Relaxed structures from a DFT study of La on Al's site near the interface of amorphous Al2O3 on amorphous InGa3Zn2O8

They can include metastable forms and reference structures, such as a clean host or a free molecule. Learned potentials proposed many of the starting structures, and made any amorphous part.

A periodic cell (Al51Ga30In10LaO158Zn20, charge +2), relaxed in HSE06:
270
Lattice="11 0 0 0 11 0 0 0 25.3497" pbc="T T T"
Ga 8.295 3.94 0.23
O 7.831 9.375 0.202
O 0.271 9.916 0.274
In 2.491 3.905 0.436
Zn 7.462 0.298 0.598
O 5.524 7.202 0.569
Zn 3.57 0.685 0.711
Ga 5.506 5.255 0.918
Ga 3.46 7.361 0.949
Ga 9.57 9.107 0.893
O 3.66 5.481 1.111
O 8.962 5.493 1.062
O 5.802 3.213 1.169
In 10.996 6.209 1.231
O 1.527 7.734 1.157
O 8.978 2.867 1.567
O 2.982 2.309 1.687
Zn 10.916 2.867 1.689
O 3.319 10.068 1.711
O 0.368 0.995 1.761
Zn 1.462 9.699 1.869
O 9.014 10.55 2.093
O 6.294 0.357 2.171
O 0.768 4.469 2.304
O 9.889 7.812 2.291
Ga 6.082 2.107 2.567
O 6.029 5.536 2.72
Zn 8.314 6.445 2.662
O 3.986 7.796 2.745
O 7.254 8.013 2.953
Ga 10.315 0.346 3.144
Zn 8.688 3.744 3.208
Ga 5.664 7.287 3.353
Ga 3.93 9.823 3.41
In 7.343 10.002 3.388
Ga 2.88 1.992 3.464
O 0.437 9.833 3.594
O 4.701 2.557 3.815
Zn 4.813 4.595 3.849
O 0.954 6.725 3.834
O 7.341 2.48 3.864
Ga 10.738 8.085 3.915
Ga 1.289 4.809 4.029
O 2.993 0.317 4.113
O 8.763 5.311 4.213
Zn 2.807 7.105 4.23
O 10.089 1.838 4.268
O 5.506 9.641 4.34
O 3.121 5.194 4.549
O 1.79 2.91 4.584
O 8.716 10.671 4.843
O 3.054 8.841 5.007
Ga 8.386 1.53 5.093
Zn 1.725 10.29 5.088
O 5.323 7.107 5.191
Ga 5.563 2.468 5.485
O 6.017 4.26 5.531
O 10.079 8.042 5.598
O 0.554 4.715 5.759
O 6.719 1.117 5.939
Zn 10.813 2.89 5.851
Ga 4.712 8.733 5.912
In 7.932 5 6.096
O 8.794 2.917 6.396
In 2.486 3.854 6.445
Zn 4.974 5.724 6.484
Zn 10.864 6.393 6.52
In 9.278 9.627 6.628
O 4.151 2.449 6.68
O 0.827 10.337 6.727
O 4.659 10.334 6.922
Ga 6.407 10.8 7.186
O 7.301 9.211 7.311
O 9.289 5.745 7.392
O 1.371 7.2 7.438
O 1.065 2.578 7.53
O 3.578 5.1 7.606
Zn 1.675 0.721 7.744
O 6.496 5.739 7.75
O 9.211 0.375 7.835
O 4.487 7.955 7.75
Ga 1.051 8.889 7.887
In 8.266 2.185 8.296
Ga 4.582 1.956 8.382
Zn 2.995 6.732 8.429
O 6.278 1.175 8.506
O 10.279 9.065 8.55
Ga 4.071 9.701 8.615
O 3.367 0.697 8.812
In 6.392 7.719 8.775
O 2.312 9.431 9.079
Ga 5.857 4.729 9.215
Zn 9.245 5.193 9.185
Ga 0.538 2.663 9.393
O 0.577 0.753 9.533
O 7.418 3.753 9.505
O 4.625 3.341 9.596
O 9.836 3.268 9.554
Ga 9.893 10.885 9.563
O 5.603 9.602 9.7
O 8.078 7.199 9.903
Ga 9.727 7.962 9.944
O 10.57 6.372 10.147
O 8.385 0.934 10.232
O 1.635 3.912 10.189
O 5.543 6.192 10.22
Zn 6.567 0.188 10.281
Zn 2.367 0.048 10.406
O 2.915 6.927 10.361
Ga 3.291 3.397 10.886
In 1.348 5.885 11.017
O 9.828 9.541 10.978
In 8.428 2.791 11.213
O 2.929 1.723 11.532
Zn 7.469 6.466 11.644
Ga 4.267 6.66 11.662
O 0.204 1.91 11.807
O 3.263 9.986 11.758
O 5.864 1.023 11.924
O 3.572 4.807 12.031
O 8.227 4.594 12.256
O 9.918 1.737 12.433
O 5.872 7.266 12.431
Zn 4.925 10.401 12.456
Ga 1.725 1.337 12.85
Ga 9.783 9.145 12.781
O 0.688 5.721 12.93
O 8.362 7.965 12.958
O 0.526 8.408 13.049
O 3.284 7.468 13.13
Ga 2.322 9.121 13.054
La 10.751 3.762 13.433
Ga 6.123 1.916 13.469
O 5.855 3.716 13.603
O 1.464 10.797 13.707
O 7.943 2.238 13.788
Zn 4.01 4.32 13.81
Ga 6.682 8.205 13.765
Al 7.584 4.231 13.904
O 6.192 10.036 13.911
O 1.656 2.71 13.982
Al 0.658 6.99 14.118
O 9.505 10.189 14.304
Ga 9.088 1.003 14.736
O 7.187 5.782 14.759
O 9.144 4.471 14.874
O 3.064 9.264 14.855
Al 3.596 7.55 15.028
O 5.339 1.427 15.123
O 10.201 7.223 15.09
O 4.073 5.761 15.169
O 1.896 6.772 15.31
O 5.633 7.691 15.262
Al 1.886 10.435 15.458
Al 6.15 10.873 15.488
O 10.327 2.108 15.586
O 3.225 3.517 15.635
Al 8.748 6.282 15.59
Al 9.814 8.938 15.634
Al 1.526 2.621 15.792
Al 5.718 5.875 15.797
O 0.723 4.268 15.889
Al 2.385 5.161 15.921
O 7.804 0.358 15.999
O 8.216 8.173 16.023
O 2.173 1.034 16.071
O 0.383 9.656 16.148
Al 4.692 2.75 16.25
Al 9.716 3.651 16.46
O 5.774 4.144 16.521
O 5.546 9.777 16.686
Al 6.602 8.244 16.799
O 8.047 2.874 17.041
O 8.875 5.258 17.094
O 3.82 7.686 17.07
O 6.562 6.412 17.313
O 2.671 10.179 17.419
Al 7.257 4.418 17.466
Al 7.892 1.217 17.585
Al 4.134 9.308 17.627
O 4.273 1.916 17.703
O 2.486 5.284 17.661
O 1.497 2.594 17.809
Al 2.591 1.043 17.928
Al 0.904 9.594 17.879
O 10.302 3.499 18.229
Al 2.703 6.929 18.202
O 6.496 0.592 18.429
Al 1.122 4.352 18.407
O 1.33 7.971 18.357
O 10.182 9.123 18.442
O 9.38 0.864 18.469
O 6.874 8.566 18.531
O 0.873 0.246 18.627
Al 10.922 1.851 18.617
O 0.074 5.771 18.649
Al 9.429 5.098 19.031
Al 7.225 6.846 19.018
Al 10.675 7.467 19.116
O 7.475 4.737 19.181
Al 5.094 1.508 19.265
O 8.941 6.86 19.271
O 4.568 9.337 19.392
Al 9.481 10.364 19.46
Al 6.395 9.997 19.588
O 3.32 0.868 19.656
O 3.455 6.786 19.78
O 1.875 4.287 20.11
O 5.971 2.802 20.21
O 5.943 6.409 20.155
O 0.488 1.945 20.302
O 7.994 10.315 20.312
Al 1.021 0.199 20.529
O 5.549 0.353 20.648
Al 6.143 4.627 20.563
Al 4.868 7.785 20.565
O 2.074 9.746 20.605
O 9.839 4.684 20.722
Al 3.767 10.444 20.743
O 0.162 7.469 20.814
Al 2.968 5.493 20.862
O 10.455 10.439 20.877
O 6.256 8.811 21.199
Al 1.356 3.053 21.283
O 4.383 4.557 21.378
Al 6.611 1.664 21.567
Al 0.104 5.794 21.623
Al 1.711 8.182 21.564
O 3.658 8.345 21.809
Al 7.623 9.658 21.917
O 8.284 2.365 21.956
O 7.203 4.87 22.041
O 1.882 6.309 21.976
Al 8.864 4.211 22.116
O 1.045 0.461 22.322
O 2.728 2.459 22.268
O 0.522 4.042 22.434
O 3.89 10.942 22.539
Al 4.178 3.373 22.672
O 9.098 9.09 22.738
Al 10.644 10.251 22.655
O 7.014 0.143 22.768
O 5.642 2.419 22.87
O 9.808 5.959 22.865
Al 2.505 0.865 23.093
O 0.841 8.886 23.054
O 5.044 6.471 23.209
Al 6.587 5.809 23.406
Al 4.237 7.963 23.424
Al 9.294 7.484 23.538
Al 5.378 10.859 23.519
Al 8.723 1.75 23.566
O 10.008 0.564 23.938
O 9.302 3.59 23.906
O 7.595 7.163 23.954
O 5.476 9.156 24.004
Al 0.067 4.002 24.09
O 4.076 3.499 24.43
O 2.938 8.06 24.592
O 2.134 0.588 24.745
Al 5.715 2.584 24.763
O 6.669 4.654 24.8
Al 1.109 8.422 24.776
O 7.535 1.964 24.862
O 5.162 0.85 24.951
O 0.951 5.188 25.006
O 10.315 7.734 24.971
Al 6.618 8.23 25.007
O 0.558 2.631 25.089
Al 0.435 0.778 25.265

A periodic cell (Al51Ga30In10LaO158Zn20, charge +1, net moment 1 μB), relaxed in HSE06:
270
Lattice="11 0 0 0 11 0 0 0 25.3497" pbc="T T T"
Ga 8.333 3.922 0.237
O 7.851 9.368 0.212
O 0.289 9.922 0.274
In 2.529 3.902 0.415
Zn 7.465 0.295 0.595
O 5.58 7.206 0.625
Zn 3.596 0.685 0.696
Ga 5.532 5.257 0.931
Ga 9.59 9.109 0.893
O 8.981 5.491 1.045
Ga 3.477 7.362 0.962
O 3.683 5.481 1.101
O 5.803 3.197 1.18
In 0.009 6.213 1.223
O 1.541 7.739 1.162
O 9.008 2.849 1.577
O 2.984 2.31 1.688
Zn 10.952 2.889 1.669
O 3.309 10.084 1.715
O 0.371 1.006 1.761
Zn 1.453 9.713 1.883
O 9.011 10.55 2.107
O 6.283 0.349 2.152
O 0.763 4.493 2.319
O 9.887 7.81 2.284
Ga 6.037 2.088 2.583
Zn 8.313 6.404 2.652
O 5.995 5.521 2.756
O 3.979 7.799 2.756
O 7.271 7.974 3.044
Ga 10.298 0.385 3.142
Zn 8.723 3.619 3.271
Ga 5.649 7.279 3.382
Ga 3.887 9.845 3.423
In 7.321 9.987 3.369
Ga 2.826 2.011 3.472
O 0.406 9.854 3.594
O 4.66 2.531 3.837
O 7.276 2.429 3.904
Zn 4.752 4.572 3.851
O 0.945 6.745 3.859
Ga 10.722 8.101 3.913
O 2.919 0.332 4.112
Ga 1.26 4.824 4.057
O 8.734 5.248 4.185
Zn 2.801 7.13 4.247
O 10.003 1.845 4.301
O 5.476 9.675 4.316
O 1.747 2.95 4.585
O 3.094 5.221 4.595
O 8.629 10.66 4.878
O 3.028 8.877 5.015
Zn 1.676 10.306 5.12
Ga 8.292 1.494 5.161
O 5.274 7.145 5.223
Ga 5.496 2.442 5.528
O 5.921 4.258 5.545
O 10.067 8.054 5.596
O 0.476 4.739 5.776
Zn 10.681 2.939 5.945
Ga 4.721 8.819 5.917
In 7.815 5.022 6.03
O 6.67 1.158 6.134
O 8.69 2.939 6.399
In 2.365 3.866 6.525
Zn 4.832 5.735 6.465
Zn 10.76 6.388 6.544
In 9.073 9.544 6.619
O 4.054 2.512 6.687
O 0.677 10.34 6.709
O 4.604 10.422 6.907
O 7.086 9.098 7.167
O 9.076 5.909 7.325
Ga 6.35 10.786 7.452
O 0.926 2.606 7.563
O 1.193 7.136 7.648
O 3.458 5.162 7.66
O 4.294 8.038 7.748
Zn 1.419 0.76 7.752
O 6.331 5.749 7.772
Ga 0.87 8.88 7.859
O 8.748 0.261 7.959
In 8.014 2.242 8.285
Ga 4.408 1.981 8.386
Zn 2.925 6.808 8.534
O 10.086 9.035 8.478
O 6.108 1.284 8.646
Ga 3.903 9.809 8.57
In 6.196 7.749 8.715
O 3.172 0.721 8.754
O 2.138 9.444 9.029
Zn 8.863 5.229 9.072
O 9.61 3.341 9.176
Ga 5.613 4.777 9.219
O 5.602 9.782 9.437
O 0.297 0.771 9.546
Ga 0.282 2.7 9.554
O 4.441 3.34 9.63
O 7.235 3.907 9.597
Ga 9.604 10.949 9.648
O 7.819 7.246 9.905
Ga 9.484 7.979 9.852
O 1.555 4.012 10.034
O 5.001 6.306 10.012
O 10.209 6.344 10.171
Zn 2.137 0.098 10.336
O 8.192 1.014 10.419
Zn 6.281 0.309 10.494
O 2.546 7.129 10.711
Ga 3.093 3.374 10.903
In 1 5.809 10.889
O 9.686 9.519 10.937
In 8.513 2.925 11.182
O 2.446 1.739 11.421
O 10.58 2.673 11.439
O 3.271 9.913 11.38
Ga 4.268 6.502 11.733
Zn 7.677 6.469 11.729
Ga 2.314 8.546 12.032
O 5.448 1.016 12.088
O 3.601 4.714 12.066
O 8.32 4.684 12.288
O 5.936 6.998 12.424
Ga 9.792 9.118 12.743
O 10.68 0.992 12.921
O 0.75 5.693 12.91
O 8.336 7.988 12.932
O 0.601 8.382 12.853
Zn 4.293 10.58 12.916
Ga 1.564 1.182 12.953
O 3.476 7.612 13.138
Ga 6.258 1.869 13.453
O 8.135 2.134 13.499
La 10.832 3.701 13.499
O 5.998 3.674 13.639
Ga 6.594 8.214 13.647
O 2.331 10.721 13.677
Zn 4.12 4.198 13.827
Al 7.662 4.295 13.897
O 6.113 10.022 13.857
O 1.764 2.644 13.969
Al 0.761 7.006 14.048
O 9.644 10.057 14.325
Ga 9.332 0.948 14.561
O 7.287 5.791 14.798
O 9.19 4.402 14.889
O 10.311 7.203 15.016
Al 3.72 7.552 15.001
O 5.501 1.42 15.148
O 4.176 5.752 15.09
O 2.019 6.809 15.228
O 5.761 7.681 15.256
O 3.537 9.282 15.374
Al 2.165 10.378 15.43
Al 6.309 10.842 15.432
O 10.405 2.1 15.608
O 3.356 3.492 15.615
Al 8.845 6.295 15.617
Al 9.99 8.89 15.686
Al 1.661 2.608 15.797
Al 5.795 5.891 15.813
O 7.963 0.387 15.872
O 0.886 4.273 15.856
Al 2.5 5.179 15.89
O 2.251 0.992 16.095
O 8.408 8.116 16.109
O 0.616 9.605 16.073
Al 4.821 2.732 16.257
Al 9.727 3.593 16.477
O 5.838 4.166 16.543
O 5.806 9.769 16.697
Al 6.776 8.224 16.829
O 8.085 2.88 17.044
O 8.975 5.24 17.096
O 4.026 7.533 17.112
Al 4.175 9.27 17.155
O 6.686 6.396 17.323
Al 7.986 1.194 17.502
Al 7.325 4.45 17.477
O 2.585 5.283 17.637
O 2.796 10.198 17.578
O 4.356 1.915 17.7
O 1.59 2.59 17.802
Al 1.055 9.595 17.857
Al 2.686 1.034 17.956
O 10.378 3.48 18.212
Al 2.834 6.918 18.222
O 1.437 7.945 18.305
O 6.598 0.613 18.389
O 9.459 0.838 18.415
Al 1.224 4.344 18.376
O 10.293 9.114 18.352
O 0.937 0.242 18.62
Al 10.998 1.833 18.593
O 0.168 5.752 18.625
O 7.022 8.542 18.56
Al 9.524 5.089 19.018
Al 7.326 6.833 19.052
Al 10.786 7.454 19.074
Al 5.193 1.515 19.245
O 7.559 4.755 19.194
O 9.053 6.853 19.265
O 4.677 9.33 19.393
Al 9.55 10.333 19.404
Al 6.448 9.985 19.538
O 3.396 0.916 19.681
O 3.512 6.77 19.814
O 1.943 4.28 20.107
O 6.032 2.828 20.203
O 6.007 6.418 20.162
O 0.541 1.932 20.289
O 8.065 10.299 20.275
Al 1.081 0.181 20.51
Al 4.928 7.827 20.525
O 5.654 0.375 20.624
Al 6.2 4.642 20.569
O 2.15 9.741 20.596
O 9.907 4.679 20.715
Al 3.848 10.443 20.664
O 0.263 7.46 20.778
O 10.52 10.398 20.836
Al 3.024 5.487 20.888
O 6.324 8.8 21.242
Al 1.407 3.042 21.27
O 4.444 4.561 21.402
Al 6.666 1.678 21.548
Al 0.166 5.793 21.613
Al 1.795 8.172 21.559
O 3.709 8.29 21.822
O 8.337 2.369 21.945
Al 7.69 9.668 21.886
O 1.928 6.284 22.004
Al 8.922 4.208 22.108
O 7.26 4.873 22.052
O 1.088 0.442 22.304
O 2.773 2.444 22.265
O 0.565 4.019 22.428
O 3.956 10.926 22.497
Al 10.696 10.233 22.625
Al 4.224 3.355 22.667
O 9.153 9.085 22.726
O 7.088 0.149 22.771
O 5.697 2.417 22.866
O 9.864 5.963 22.85
O 0.893 8.874 23.047
Al 2.56 0.833 23.063
O 5.081 6.437 23.317
Al 6.635 5.79 23.427
Al 4.278 7.942 23.434
Al 9.335 7.481 23.53
Al 5.432 10.842 23.493
Al 8.743 1.725 23.552
O 10.049 0.559 23.918
O 9.337 3.587 23.907
O 7.643 7.148 23.967
O 5.508 9.147 24.017
Al 0.1 3.994 24.08
O 4.111 3.479 24.425
O 2.976 8.061 24.607
O 2.166 0.577 24.721
Al 5.751 2.578 24.764
O 6.702 4.633 24.822
Al 1.142 8.425 24.776
O 5.194 0.838 24.93
O 7.57 1.961 24.866
O 0.977 5.178 25.008
O 10.348 7.737 24.967
Al 6.649 8.213 25.008
O 0.594 2.627 25.085
Al 0.465 0.777 25.249

A periodic cell (Al51Ga30In10LaO158Zn20, charge +1, net moment 1 μB), relaxed in HSE06:
270
Lattice="11 0 0 0 11 0 0 0 25.3497" pbc="T T T"
Ga 8.329 3.91 0.231
O 7.833 9.368 0.218
O 0.292 9.922 0.278
In 2.529 3.895 0.405
Zn 7.338 0.269 0.539
O 5.581 7.203 0.635
Zn 3.605 0.678 0.69
Ga 5.534 5.255 0.932
Ga 9.581 9.118 0.899
O 8.97 5.484 1.042
Ga 3.475 7.354 0.966
O 3.683 5.472 1.102
O 5.809 3.191 1.18
In 10.998 6.211 1.216
O 1.538 7.732 1.166
O 9.009 2.842 1.573
O 2.996 2.305 1.681
Zn 10.951 2.89 1.658
O 3.318 10.084 1.722
O 0.379 1.011 1.752
Zn 1.464 9.699 1.88
O 9.016 10.525 2.133
O 6.27 0.342 2.172
O 0.753 4.495 2.319
O 9.885 7.803 2.286
Ga 6.041 2.088 2.587
Zn 8.312 6.406 2.648
O 5.994 5.519 2.76
O 3.976 7.793 2.763
Ga 10.313 0.377 3.124
O 7.269 7.97 3.06
Zn 8.717 3.621 3.253
Ga 5.646 7.277 3.39
Ga 3.895 9.848 3.432
In 7.326 9.983 3.382
Ga 2.831 2.007 3.462
O 0.418 9.85 3.589
O 4.662 2.54 3.839
O 7.279 2.427 3.914
Zn 4.75 4.577 3.854
O 0.943 6.744 3.872
Ga 10.72 8.103 3.913
O 2.927 0.335 4.119
Ga 1.251 4.827 4.053
O 8.751 5.242 4.174
O 10.013 1.823 4.293
Zn 2.797 7.126 4.256
O 5.475 9.675 4.342
O 1.745 2.946 4.571
O 3.09 5.211 4.605
O 8.613 10.653 4.909
O 3.019 8.877 5.016
Zn 1.671 10.312 5.117
Ga 8.308 1.488 5.161
O 5.26 7.147 5.232
Ga 5.516 2.454 5.521
O 5.943 4.267 5.547
O 10.073 8.064 5.598
O 0.486 4.726 5.782
Zn 10.731 2.902 5.892
Ga 4.689 8.81 5.934
In 7.851 5.002 6.022
O 6.678 1.165 6.142
O 8.715 2.925 6.4
In 2.405 3.877 6.496
Zn 4.872 5.741 6.484
Zn 10.772 6.388 6.535
In 9.094 9.553 6.646
O 4.08 2.505 6.692
O 0.686 10.332 6.714
O 4.575 10.409 6.937
O 7.102 9.123 7.215
O 9.078 5.935 7.307
Ga 6.324 10.787 7.415
O 0.994 2.561 7.503
O 1.238 7.129 7.6
O 3.508 5.135 7.672
Zn 1.464 0.707 7.783
O 6.361 5.742 7.798
O 4.289 8.027 7.773
Ga 0.883 8.858 7.854
O 8.832 0.287 7.978
In 8.022 2.217 8.291
Ga 4.426 1.976 8.391
O 10.113 9.029 8.484
O 6.118 1.247 8.647
Zn 2.927 6.765 8.556
Ga 3.896 9.793 8.62
In 6.193 7.753 8.745
O 3.193 0.733 8.811
O 9.725 3.447 8.894
O 2.112 9.483 9.038
Zn 8.844 5.32 9.083
Ga 5.624 4.763 9.221
Ga 0.379 2.771 9.398
O 5.574 9.748 9.5
O 0.304 0.858 9.594
O 7.291 3.89 9.58
Ga 9.633 0.001 9.683
O 4.51 3.3 9.672
O 1.681 4.023 9.914
O 7.839 7.246 9.903
Ga 9.499 8.014 9.875
O 5.023 6.279 10.034
O 10.238 6.381 10.136
Zn 2.137 0.137 10.394
O 8.193 1.073 10.402
Zn 6.259 0.293 10.506
O 2.519 7.081 10.68
Ga 3.118 3.346 10.911
In 0.973 5.716 10.879
O 10.345 3.286 11
O 9.68 9.56 10.954
In 8.294 2.946 11.285
O 3.238 9.896 11.396
O 2.327 1.784 11.471
Ga 4.244 6.484 11.738
Zn 7.619 6.51 11.742
Ga 2.279 8.501 11.988
O 5.414 1.033 12.081
O 3.582 4.702 12.065
O 8.181 4.745 12.312
O 5.885 7.07 12.413
O 0.574 8.332 12.817
Ga 9.783 9.102 12.761
O 0.731 5.619 12.898
O 8.298 8.009 12.925
Zn 4.248 10.581 12.941
O 10.598 1.123 13.03
Ga 1.459 1.18 13.034
O 3.406 7.565 13.128
O 8.056 2.271 13.449
La 10.714 3.624 13.377
Ga 6.184 1.9 13.468
O 5.899 3.694 13.685
Ga 6.563 8.248 13.655
O 2.311 10.743 13.693
Zn 4.013 4.192 13.85
Al 7.606 4.267 13.927
O 6.093 10.054 13.856
O 1.689 2.71 13.97
Al 0.738 6.952 14.015
O 9.642 9.988 14.36
Ga 9.485 0.889 14.572
O 7.258 5.752 14.844
O 9.209 4.418 14.853
O 10.298 7.179 14.989
Al 3.674 7.528 14.989
O 4.141 5.748 15.108
O 5.476 1.426 15.164
O 1.976 6.786 15.223
O 5.751 7.676 15.255
O 3.523 9.268 15.339
Al 2.155 10.378 15.444
Al 6.332 10.869 15.429
O 3.282 3.495 15.635
Al 8.837 6.276 15.594
O 10.467 2.106 15.668
Al 9.998 8.842 15.706
O 7.995 0.435 15.822
Al 1.534 2.599 15.798
Al 5.759 5.884 15.833
O 0.793 4.287 15.925
Al 2.438 5.166 15.911
O 2.206 1.003 16.087
O 8.406 8.087 16.116
O 0.616 9.586 16.081
Al 4.771 2.752 16.257
Al 9.802 3.655 16.464
O 5.808 4.162 16.575
O 5.814 9.774 16.675
Al 6.774 8.215 16.821
O 8.118 2.911 17.005
O 8.985 5.26 17.088
O 4.005 7.54 17.102
Al 4.172 9.272 17.101
O 6.664 6.396 17.334
Al 8.002 1.23 17.468
Al 7.333 4.454 17.457
O 2.798 10.204 17.544
O 4.332 1.914 17.695
O 2.564 5.291 17.651
O 1.566 2.589 17.817
Al 2.67 1.044 17.946
Al 1.053 9.595 17.859
O 10.368 3.497 18.244
Al 2.828 6.925 18.227
O 1.433 7.954 18.326
O 10.284 9.114 18.345
O 6.608 0.638 18.356
O 9.456 0.846 18.406
Al 1.202 4.348 18.387
O 0.934 0.238 18.621
Al 10.988 1.842 18.597
O 0.159 5.764 18.648
O 7.013 8.547 18.551
Al 9.514 5.094 19.026
Al 7.318 6.837 19.048
Al 10.774 7.461 19.087
Al 5.193 1.521 19.225
O 7.559 4.754 19.184
O 9.041 6.86 19.279
O 4.677 9.333 19.402
Al 9.546 10.341 19.393
Al 6.445 9.992 19.521
O 3.39 0.916 19.674
O 3.515 6.77 19.815
O 1.94 4.279 20.109
O 6.027 2.833 20.197
O 6.008 6.421 20.168
O 0.531 1.927 20.296
O 8.06 10.3 20.263
Al 1.076 0.179 20.507
Al 4.927 7.831 20.526
O 5.661 0.382 20.604
Al 6.201 4.644 20.558
O 2.149 9.739 20.599
O 9.898 4.687 20.726
Al 3.844 10.448 20.65
O 0.251 7.469 20.792
O 10.513 10.396 20.831
Al 3.022 5.486 20.885
O 6.322 8.8 21.25
Al 1.404 3.04 21.267
O 4.443 4.563 21.405
Al 6.665 1.679 21.534
Al 0.161 5.795 21.615
Al 1.793 8.17 21.56
O 3.704 8.282 21.828
O 8.334 2.365 21.942
Al 7.694 9.665 21.873
O 1.924 6.283 22
Al 8.916 4.199 22.109
O 7.255 4.867 22.051
O 1.085 0.433 22.304
O 2.77 2.439 22.26
O 0.567 4.018 22.427
O 3.96 10.928 22.487
Al 10.694 10.227 22.62
Al 4.222 3.348 22.658
O 9.151 9.082 22.724
O 7.092 0.145 22.764
O 5.692 2.404 22.861
O 9.872 5.96 22.868
Al 2.559 0.828 23.054
O 0.891 8.871 23.052
O 5.077 6.434 23.338
Al 6.632 5.785 23.424
Al 4.271 7.937 23.437
Al 8.741 1.715 23.548
Al 9.333 7.48 23.531
Al 5.436 10.833 23.474
O 10.05 0.555 23.915
O 9.336 3.58 23.905
O 7.642 7.142 23.968
O 5.501 9.144 24.019
Al 0.097 3.998 24.075
O 4.112 3.462 24.42
O 2.973 8.059 24.615
O 2.176 0.576 24.716
Al 5.757 2.583 24.755
O 6.695 4.623 24.817
Al 1.138 8.424 24.779
O 5.229 0.817 24.936
O 7.568 1.964 24.859
O 0.976 5.178 25.009
O 10.338 7.745 24.974
Al 6.642 8.203 25.004
O 0.6 2.628 25.078
Al 0.47 0.775 25.24
